* monoclinic Y4AsC2Se in P2/m: r2SCAN+SOC E_f -1.19 eV per atom
* tetragonal URuSn5 in P4/mmm: optB86b-vdW (remark: doubtful: it includes the strain energy of another functional's geometry) E_f -0.13 eV per atom
* tetragonal PbGe4Se3Te2 in I4mm: LDA E_f -0.18 eV per atom
* hexagonal Cu3GeTe2 in P63/mmc: r2SCAN+rVV10 E_f 0.03 eV per atom
* Mg3Zn3P4 in P-43m: PBEsol E_f -0.25 eV per atom
* hexagonal BaBi in P-6m2: PBEsol E_f -0.88 eV per atom
* triclinic Ni4Al5 in P-1: BEEF-vdW E_f -0.53 eV per atom
* tetragonal HfTiGa4Al6 in I-42m: r2SCAN E_f -0.23 eV per atom
* rhombohedral Mg3Y4Sn in R-3m: HSE06 (remark: doubtful: it includes the strain energy of another functional's geometry) E_f -0.35 eV per atom
* monoclinic InSbSe in Cm: LDA (remark: doubtful: it includes the strain energy of another functional's geometry) E_f -0.25 eV per atom
* hexagonal SrPtAu4 in P-6m2: PBEsol E_f -0.45 eV per atom
* rhombohedral CdSn3Se4 in R-3m, R3m-ordered, unlike-pair fraction 12%: PBEsol E_f -0.45 eV per atom